At the r2SCAN meta-GGA level, the (10-11) surface of strontium chlorapatite (Sr5(PO4)3Cl) shows a surface energy γ of 0.78 J/m^2.
At the r2SCAN meta-GGA level, AgAl6O9 [P2/m] shows a magnetization M of 0.00 μB per atom.